PET-OMat-S (machine-learned potential) run on β-ZrSi (Cmcm) finished: minimum optical phonon frequency ω_min at the Γ point (imaginary modes negative) = 152.9 cm^-1
LDA+U run on Sr3InO (Pm-3m) finished: minimum optical phonon frequency ω_min at the Γ point (imaginary modes negative) = 82.06 cm^-1